Simulation summary

CFO(a) → CF(a) + O(a) on the Ru(0001) surface with a preadsorbed oxygen density of 9.8 atoms/nm², 1.02 nm² cell by harmonic transition-state theory on optB88-vdW//rev-vdW-DF2 (remark: the same calculation in rev-vdW-DF2 missed its lab check on clean surfaces' barriers; the barrier may be too high, as the path starts above the reactants' lowest state; the layer rearranges into a higher form than its reference, and a lower one may exist) => log10 of the forward rate constant in s⁻¹ (200 °C) -4.6, log10 of the forward rate constant in s⁻¹ (300 °C) -1.5, log10 of the forward rate constant in s⁻¹ (400 °C) 0.7, log10 of the backward rate constant in s⁻¹ (300 °C, per site at unit coverages) -0.4
Ir(CH2CHCH2)(CO)3* → Ir(CH2CCH2)(CO)3* + H* on Ir(211) precovered with 7.7 CO/nm², 1.82 nm² cell by harmonic transition-state theory on RPBE//rev-vdW-DF2 (remark: an adsorbed state may be short-lived; it may split as it lands; may be too fast, as any rise to the separated fragments isn't counted; the reactant is unbound in this method, so this means little) => log10 of the forward rate constant in s⁻¹ (200 °C) 13.0, log10 of the forward rate constant in s⁻¹ (300 °C) 13.1, log10 of the forward rate constant in s⁻¹ (400 °C) 13.1
reaction Rh(C2H4)2(acac)* → Rh(CH3C(O)CHC(CH2)O)(C2H4)2* + H* on Rh(111) precovered with 15.9 Zn per nm², 1.57 nm² cell, acac: acetylacetonate by harmonic transition-state theory on optB88-vdW//rev-vdW-DF2 (remark: the same calculation in rev-vdW-DF2 missed its lab check on clean surfaces' barriers; may be too fast, as any rise to the separated fragments isn't counted) => log10 of the forward rate constant in s⁻¹ (200 °C) -2.3, log10 of the forward rate constant in s⁻¹ (300 °C) 0.2, log10 of the forward rate constant in s⁻¹ (400 °C) 1.9, log10 of the reaction probability per collision from the gas (300 °C) -9.2